DFT results

Calculations on half-Heusler VCoGe with r²SCAN shifted to the HSE06 gap yield a direct optical absorption coefficient α at λ = 589 nm of 0.00 per μm and a theoretical maximum power conversion efficiency of a 0.5 μm thick solar cell from direct absorption of 14.1 %.
With r²SCAN+rVV10 shifted to the HSE06 gap, we obtain for Cs2Cd2Se2S [C2/m, #12] a calculated E_onset − E_g of 0.12 eV, an optical absorption edge at 10 μm⁻¹ (direct transitions only) of 3.22 eV, a direct optical absorption coefficient α at λ = 589 nm of 0.00 per μm and a theoretical maximum power conversion efficiency of a 0.5 μm thick solar cell from direct absorption of 12.3 %.
Calculations on LaNi3Ga2 [P6/mmm, #191] with r2SCAN yield an imaginary part of the dielectric constant due to interband transitions at 3 eV of 12 and an imaginary part of the dielectric constant due to interband transitions at 5 eV of 9.7.
With r2SCAN, we obtain for SrPd2SiAs [I4mm] an unscreened free-carrier plasma energy ħω_p of 4.59 eV, a smallest eigenvalue of the unscreened plasma frequency tensor of 3.98 eV, an energy of the lowest-lying plasmon of 13.96 eV, a quasi-static Q_LSPR (−ε_1/ε_2) at 633 nm of 0.16, a solar absorptance of an opaque sample of 48 % and a visible light transmission (VLT) through a 10 nm film of 46 %.